Computed values

## wurtzite AlN, substitutional Re on the Al site (Re<sub>Al</sub>), charge -1, spin 5/2, about C3v symmetry, nucleus: Al with 4 N at 1.89 Å, 5.14 Å from the atom with the most spin
r2SCAN on HSE06 geometries results
quadrupole coupling eQVzz/h of ²⁷Al: 0.76 MHz
net spin on the atom (in its Voronoi cell): 0.004 electrons